First-principles data

## trigonal Ti3Cr3CN5 (space group P3m1, No. 156)
GGA-PBEsol results
remark: not the ground state
electronic density of states near the Fermi level (within about 0.4 eV): 0.632 states/eV per atom
spin polarization near E_F: 31.90 %
maximum site-projected spin moment: 2.003 μB

## AgAl (space group P3m1), Au substituting for Ag (site 3 of 3), 16.7% Au
WC results
electronic density of states near the Fermi level (within about 0.4 eV): 0.339 states/eV per atom

## Ti2CSi (space group P63/mmc), neutral C-on-Si antisite, 32-atom cell
r²SCAN results
electronic density of states near the Fermi level (within about 0.4 eV): 0.393 states/eV per atom

## trigonal CoAl6Si2 (space group P31m, No. 157), neutral Si monovacancy (V_Si), calculated in a cell of 27 atoms
vdW-DF2 results
electronic density of states near the Fermi level (within about 0.4 eV): 0.324 states/eV per atom

## tetragonal Sr2Pd4P3 (space group I-4m2, No. 119), Te on the P site (Te_P) (4-fold site), 1 in every 15 substituted
r²SCAN results
electronic density of states near the Fermi level (within about 0.4 eV): 0.373 states/eV per atom

## hexagonal Ti3FePd12 (space group P-6m2, No. 187), neutral Pd monovacancy (V_Pd) (next to 2 Fe, 8 Pd and 2 Ti), calculated in a cell of 48 atoms
MS0 results
remark: doubtful: the average over energy may be far from the value at the Fermi level itself, and can even change the other way
electronic density of states near the Fermi level (within about 0.4 eV): 0.520 states/eV per atom
spin polarization near E_F: -6.70 %

## MnPtNi2 (space group I-4m2), Zn substituting for Pt, 1 in 8
GGA-PBEsol results
electronic density of states near the Fermi level (within about 0.4 eV): 1.158 states/eV per atom
net spin magnetisation per cell: 0.000 μB
maximum site-projected spin moment: 3.114 μB

## PdNiGe (space group P4/nmm), Sn substituting for Ge, 1 in 8
WC results
electronic density of states near the Fermi level (within about 0.4 eV): 0.244 states/eV per atom

## TaNb2MoCo8 (space group Cm), neutral Co vacancy (site 1 of 4), 36-atom cell
GGA-PBEsol results
electronic density of states near the Fermi level (within about 0.4 eV): 1.416 states/eV per atom
spin polarization near E_F: -1.33 %
net spin magnetisation per cell: 1.17 μB
maximum site-projected spin moment: 0.300 μB

## rhombohedral BaNi4O8 (space group R-3m, No. 166), B on the O site (B_O) (site 1 of 2), 1 in every 16 substituted
r²SCAN results
electronic density of states near the Fermi level (within about 0.4 eV): 0.172 states/eV per atom
spin polarization near E_F: 61.46 %
net spin magnetisation per cell: 9 μB
maximum site-projected spin moment: 1.556 μB

## beta1-Cu3Al, Ru on the Al site (Ru_Al), 1 in every 8 substituted
MS-B86bl results
electronic density of states near the Fermi level (within about 0.4 eV): 0.344 states/eV per atom

## 4Hb-TaSe2 (space group P6_3/mmc, No. 194), Te on the Se site (Te_Se) (site 1 of 2), 1 in every 24 substituted
r2SCAN+D3(BJ) results
electronic density of states near the Fermi level (within about 0.4 eV): 0.530 states/eV per atom

## La2Pd4GaAs3 (space group P-4m2), neutral B interstitial, 30-atom cell
GGA-PBEsol results
electronic density of states near the Fermi level (within about 0.4 eV): 0.424 states/eV per atom

## VIr3 (space group Pm-3m), Hf substituting for V, 1 in 8
HISS results
electronic density of states near the Fermi level (within about 0.4 eV): 0.282 states/eV per atom

## hexagonal Ni5Si3 (space group P6_3/mcm, No. 193)
optB88-vdW results
electronic density of states near the Fermi level (within about 0.4 eV): 0.369 states/eV per atom

## ScCr6Ge6 (space group P6/mmm)
GGA-PBEsol results
electronic density of states near the Fermi level (within about 0.4 eV): 0.792 states/eV per atom

## triclinic Ag5Sn2 (space group P-1, No. 2), Au on the Ag site (Au_Ag) (next to 8 Ag and 4 Sn), 1 in every 20 substituted
HSE12s results
electronic density of states near the Fermi level (within about 0.4 eV): 0.267 states/eV per atom

## hexagonal BaSr (space group P6_3/mmc, No. 194), La on the Ba site (La_Ba), 1 in every 18 substituted
r²SCAN results
electronic density of states near the Fermi level (within about 0.4 eV): 1.519 states/eV per atom

## monoclinic Hf3Ti2C5 (space group C2/m, No. 12), Ag on the Ti site (Ag_Ti), 1 in every 6 substituted
OFR2 results
electronic density of states near the Fermi level (within about 0.4 eV): 0.247 states/eV per atom

## monoclinic GeSiCSn (space group Pm, No. 6)
GGA-PBEsol results
electronic density of states near the Fermi level (within about 0.4 eV): 0.180 states/eV per atom

## CaY3Ni8 (space group Cm), Zn substituting for Ni (site 3 of 4), 1 in 24
vdW-DF3-opt2 results
electronic density of states near the Fermi level (within about 0.4 eV): 0.719 states/eV per atom

## monoclinic BaSr2Ag3O6 (space group C2/m, No. 12)
LAK results
electronic density of states near the Fermi level (within about 0.4 eV): 0.152 states/eV per atom

## tetragonal BaCaMn2O5 (space group P4/mmm, No. 123)
WC results
remark: not the ground state
electronic density of states near the Fermi level (within about 0.4 eV): 0.252 states/eV per atom
spin polarization near E_F: 42.69 %
maximum site-projected spin moment: 3.332 μB

## cubic MnNi3S4 (space group P-43m, No. 215), N on the S site (N_S), 1 in every 16 substituted
HSE results
electronic density of states near the Fermi level (within about 0.4 eV): 0.320 states/eV per atom